DFT results

monoclinic Ca<sub>2</sub>ZrPbO<sub>6</sub> in #12
functional: HSE
mean distance from Ca to its 12 nearest neighbours: 2.906 Å